Relaxed structures from a DFT study of these cases:
- solid In2(C8H5F3NO)2(OtBu)4 (C8H5F3NO has SMILES [O-]C(=Cc1ccccn1)C(F)(F)F); molecular crystal, hypothetical packing copied from the Al analogue
- gaseous In2(C8H5F3NO)2(OtBu)4 (C8H5F3NO has SMILES [O-]C(=Cc1ccccn1)C(F)(F)F); hypothetical packing copied from the Al analogue

They can include metastable forms, forms that only their symmetry keeps from distorting, and reference structures, such as a clean host or a free molecule. Many lattices were held, and may come from another functional.

The crystal (InC16H23NO3F3), relaxed in rev-vdW-DF2 with the lattice free:
{"group": "P2_1/c", "cell": {"a": 10.713, "b": 20.905, "c": 19.628, "beta": 120.67}, "sites": [["C", "4e", 0.0264, 0.1847, 0.7732], ["C", "4e", 0.0279, 0.6774, 0.54], ["C", "4e", 0.0295, 0.2014, 0.3144], ["C", "4e", 0.0361, 0.6259, 0.9791], ["C", "4e", 0.0606, 0.0098, 0.3012], ["C", "4e", 0.0644, 0.0725, 0.0287], ["C", "4e", 0.0892, 0.1065, 0.5169], ["C", "4e", 0.0994, 0.1433, 0.0296], ["C", "4e", 0.1011, 0.2497, 0.7872], ["C", "4e", 0.1396, 0.5318, 0.7086], ["C", "4e", 0.1604, 0.6992, 0.9439], ["C", "4e", 0.1618, 0.5871, 0.0156], ["C", "4e", 0.1736, 0.0153, 0.2757], ["C", "4e", 0.2117, 0.1417, 0.5379], ["C", "4e", 0.2399, 0.1503, 0.0279], ["C", "4e", 0.2634, 0.2446, 0.8482], ["C", "4e", 0.2865, 0.6054, 0.0161], ["C", "4e", 0.2873, 0.6634, 0.9807], ["C", "4e", 0.2901, 0.5351, 0.4458], ["C", "4e", 0.3101, 0.69, 0.1846], ["C", "4e", 0.3116, 0.6061, 0.4349], ["C", "4e", 0.326, 0.0021, 0.3461], ["C", "4e", 0.3312, 0.1125, 0.5272], ["C", "4e", 0.3363, 0.745, 0.696], ["C", "4e", 0.3364, 0.6156, 0.3654], ["C", "4e", 0.3727, 0.1203, 0.7403], ["C", "4e", 0.3797, 0.0485, 0.7563], ["C", "4e", 0.428, 0.6479, 0.2144], ["C", "4e", 0.4335, 0.1733, 0.2432], ["C", "4e", 0.4396, 0.6331, 0.5114], ["C", "4e", 0.4798, 0.721, 0.7357], ["C", "4e", 0.4994, 0.1528, 0.764], ["F", "4e", 0.2997, 0.0144, 0.6874], ["F", "4e", 0.3182, 0.0478, 0.5146], ["F", "4e", 0.3225, 0.0346, 0.803], ["F", "4e", 0.3343, 0.1391, 0.4641], ["F", "4e", 0.4647, 0.1233, 0.592], ["F", "4e", 0.4834, 0.5231, 0.7067], ["H", "4e", 0.0023, 0.7283, 0.5414], ["H", "4e", 0.0288, 0.5241, 0.6579], ["H", "4e", 0.0389, 0.5663, 0.4724], ["H", "4e", 0.039, 0.2164, 0.3707], ["H", "4e", 0.0433, 0.1655, 0.8296], ["H", "4e", 0.0492, 0.5207, 0.2487], ["H", "4e", 0.0519, 0.0494, 0.9752], ["H", "4e", 0.0519, 0.655, 0.5963], ["H", "4e", 0.0572, 0.5389, 0.8218], ["H", "4e", 0.0719, 0.1501, 0.7493], ["H", "4e", 0.0825, 0.0591, 0.4921], ["H", "4e", 0.0833, 0.1545, 0.3246], ["H", "4e", 0.086, 0.0435, 0.3498], ["H", "4e", 0.0869, 0.6968, 0.2304], ["H", "4e", 0.0913, 0.6893, 0.7686], ["H", "4e", 0.1249, 0.6741, 0.5344], ["H", "4e", 0.1464, 0.5816, 0.7286], ["H", "4e", 0.1524, 0.0479, 0.0809], ["H", "4e", 0.1559, 0.7445, 0.915], ["H", "4e", 0.1594, 0.543, 0.0446], ["H", "4e", 0.194, 0.516, 0.3923], ["H", "4e", 0.1989, 0.6718, 0.152], ["H", "4e", 0.2175, 0.5254, 0.6882], ["H", "4e", 0.2261, 0.1292, 0.9729], ["H", "4e", 0.2424, 0.5979, 0.3097], ["H", "4e", 0.247, 0.7109, 0.6728], ["H", "4e", 0.2708, 0.2008, 0.0306], ["H", "4e", 0.275, 0.5286, 0.4969], ["H", "4e", 0.2798, 0.2332, 0.907], ["H", "4e", 0.3144, 0.2066, 0.8319], ["H", "4e", 0.3177, 0.2096, 0.3524], ["H", "4e", 0.3289, 0.1247, 0.0784], ["H", "4e", 0.3312, 0.5455, 0.8714], ["H", "4e", 0.3386, 0.1422, 0.2172], ["H", "4e", 0.3516, 0.6668, 0.3582], ["H", "4e", 0.3543, 0.0383, 0.3923], ["H", "4e", 0.3833, 0.5752, 0.0446], ["H", "4e", 0.3839, 0.6804, 0.981], ["H", "4e", 0.3839, 0.5063, 0.4555], ["H", "4e", 0.4011, 0.6246, 0.7094], ["H", "4e", 0.4063, 0.0039, 0.3269], ["H", "4e", 0.4135, 0.5963, 0.206], ["H", "4e", 0.4181, 0.6288, 0.5605], ["H", "4e", 0.4326, 0.5892, 0.3742], ["H", "4e", 0.4552, 0.6841, 0.5036], ["H", "4e", 0.459, 0.1074, 0.9721], ["In", "4e", 0.0206, 0.1328, 0.1657], ["In", "4e", 0.1747, 0.2319, 0.6459], ["N", "4e", 0.0373, 0.6811, 0.9416], ["N", "4e", 0.4069, 0.2368, 0.2316], ["O", "4e", 0.0807, 0.2279, 0.2118], ["O", "4e", 0.1203, 0.1705, 0.1029], ["O", "4e", 0.1803, 0.0796, 0.2517], ["O", "4e", 0.1882, 0.6426, 0.4226], ["O", "4e", 0.2395, 0.1409, 0.7068], ["O", "4e", 0.244, 0.1998, 0.5658]]}

A free molecule (32 C, 6 F, 46 H, 2 In, 2 N and 6 O atoms), relaxed in rev-vdW-DF2:
94
pbc="F F F"
H -5.407 3.629 -0.229
H 2.533 -4.709 3.724
H -3.593 2.987 -1.879
H 3.451 -3.04 2.051
H -5.254 2.772 2.106
H 0.083 -4.716 4.181
H -4.186 1.58 3.765
H -2.051 -3.925 3.819
H -1.804 1.439 -1.121
H 1.88 -1.411 1.028
H 2.443 3.648 -4.303
H 2.805 2.229 -3.295
H 2.325 3.769 -2.525
H -0.627 1.446 -4.659
H 1.053 0.847 -4.562
H 0.669 2.252 -5.587
H -0.07 4.567 -2.663
H -1.282 3.609 -3.558
H -0.01 4.494 -4.451
H 3.035 -0.033 -3.806
H 2.876 -1.814 -3.798
H 4.464 -1.051 -4.094
H 4.229 1.139 -1.86
H 4.888 0.156 -0.521
H 5.674 0.133 -2.125
H 4.642 -2.346 -0.528
H 5.424 -2.459 -2.131
H 3.799 -3.165 -1.871
H -0.693 -0.767 -3.538
H -0.9 -2.52 -3.764
H 0.58 -1.914 -2.982
H -3.183 -1.643 -0.869
H -3.139 -2.412 -2.477
H -2.893 -0.65 -2.332
H 0.206 -3.307 -0.912
H -1.227 -4.016 -1.714
H -1.389 -3.291 -0.096
H 2.349 2.115 3.437
H 2.663 0.563 2.612
H 1.088 0.855 3.416
H 0.729 3.828 2.32
H -0.527 2.571 2.425
H -0.151 3.328 0.845
H 2.081 2.915 -0.254
H 3.228 1.72 0.456
H 2.984 3.304 1.231
F -1.343 1.086 5.924
F -3.533 0.932 5.861
F -2.298 -0.868 5.625
F -4.338 -3.891 3.708
F -4.927 -1.848 3.16
F -4.87 -3.422 1.63
O 0.292 2.04 -2.216
O 2.573 -0.962 -1.268
O -1.183 0.199 3.304
O -2.73 -1.67 1.453
C -4.585 2.974 0.067
C 1.876 -3.992 3.227
C -3.591 2.617 -0.853
C 2.392 -3.068 2.31
C -4.506 2.496 1.361
C 0.519 -3.995 3.487
C -3.345 1.276 3.143
C -1.761 -3.195 3.064
C -2.59 1.757 -0.433
C 1.519 -2.16 1.735
C -3.439 1.656 1.76
C -0.345 -3.078 2.84
C -2.304 0.654 3.784
C -2.78 -2.565 2.397
N -2.516 1.272 0.825
N 0.195 -2.144 1.998
O -0.639 -0.775 -0.881
O 0.746 0.815 0.751
C -2.384 0.456 5.298
C -4.224 -2.94 2.736
C 2.148 3.109 -3.389
C 0.43 1.754 -4.634
C -0.225 3.917 -3.538
C 3.53 -0.975 -3.514
C 4.703 0.176 -1.607
C 4.462 -2.325 -1.613
C -0.506 -1.752 -3.081
C -2.692 -1.621 -1.853
C -0.879 -3.196 -1.066
C 1.891 1.32 2.827
C 0.28 2.97 1.794
C 2.477 2.492 0.685
C 0.678 2.681 -3.44
C 3.802 -0.996 -2.008
C -1.185 -1.843 -1.713
C 1.342 1.902 1.523
In 1.084 0.408 -1.318
In -1.016 -0.382 1.236

A free molecule (32 C, 6 F, 46 H, 2 In, 2 N and 6 O atoms), relaxed in rev-vdW-DF2:
94
pbc="F F F"
H 1.237 4.372 -4.696
H 1.967 -1.153 6.08
H -0.839 3.087 -4.004
H 0.726 -2.509 4.332
H 3.28 4.184 -3.287
H 2.549 1.214 5.561
H 4.416 3.381 -1.465
H 2.528 3.053 4.166
H -0.732 1.736 -1.906
H 0.254 -1.463 2.144
H -3.226 0.592 -4.18
H -2.584 0.765 -2.525
H -4.112 -0.117 -2.8
H -0.397 -1.913 -4.074
H -0.35 -0.341 -3.227
H -0.983 -0.437 -4.888
H -4.098 -2.395 -3.874
H -2.557 -3.14 -4.376
H -3.218 -1.753 -5.294
H -4.204 -2.474 1.688
H -4.525 -4.092 1.008
H -3.937 -2.792 -0.059
H -1.989 -4.249 -0.793
H -0.888 -4.948 0.441
H -2.554 -5.563 0.269
H -1.239 -4.447 2.884
H -2.914 -5.066 2.808
H -2.596 -3.409 3.405
H -1.902 0.433 2.775
H -2.878 1.923 2.906
H -1.124 2.042 2.627
H -3.765 0.588 -0.483
H -4.434 1.183 1.054
H -3.531 -0.346 1.035
H -1.402 3.376 0.456
H -3.146 3.419 0.82
H -2.595 2.821 -0.765
H 3.618 -2.794 -0.022
H 2.233 -2.644 1.091
H 3.251 -1.216 0.719
H 3.458 -1.759 -2.389
H 3.144 -0.182 -1.628
H 1.994 -0.837 -2.831
H 0.545 -2.875 -2.23
H 0.691 -3.591 -0.592
H 2.007 -3.783 -1.774
F 5.859 0.78 0.613
F 6.147 2.849 -0.065
F 5.236 2.451 1.893
F 2.537 5.255 3.492
F 2.545 5.25 1.297
F 0.669 5.589 2.386
O -2.261 -1.92 -2.102
O -1.55 -2.456 1.227
O 3.132 1.112 0.614
O 0.835 3.052 1.289
C 1.235 3.747 -3.801
C 1.712 -0.722 5.11
C 0.084 3.041 -3.425
C 1.035 -1.481 4.148
C 2.37 3.645 -3.021
C 2.042 0.59 4.824
C 3.606 2.75 -1.103
C 1.966 2.565 3.371
C 0.141 2.28 -2.271
C 0.77 -0.894 2.921
C 2.386 2.837 -1.856
C 1.706 1.165 3.575
C 3.885 1.963 -0.015
C 1.527 3.365 2.348
N 1.244 2.168 -1.504
N 1.107 0.379 2.626
O -1.186 0.725 0.202
O 0.82 -0.911 -0.432
C 5.287 2.022 0.598
C 1.828 4.863 2.394
C -3.11 0.08 -3.211
C -0.936 -0.966 -3.922
C -3.1 -2.187 -4.289
C -3.855 -3.219 0.956
C -1.93 -4.656 0.231
C -2.284 -4.172 2.675
C -2.024 1.457 2.389
C -3.576 0.666 0.598
C -2.355 2.846 0.31
C 2.802 -2.128 0.302
C 2.666 -1.1 -2
C 1.24 -3.085 -1.402
C -2.336 -1.234 -3.362
C -2.404 -3.616 1.252
C -2.283 1.429 0.881
C 1.891 -1.803 -0.883
In -1.276 -1.323 -0.435
In 0.981 1.069 0.47
